Simulation summary

[r²SCAN+rVV10] RuO₄(ads) on clean Mo(110), coverage 0.89 per nm², reacted: split into RuO (on Mo) and 3 × O (on Mo), 3 Ru-O bonds opened (remark: this method missed its lab check; other products may be lower): reaction energy for chemisorption from the gas, with reaction at the surface (negative = exothermic) = -13.07 eV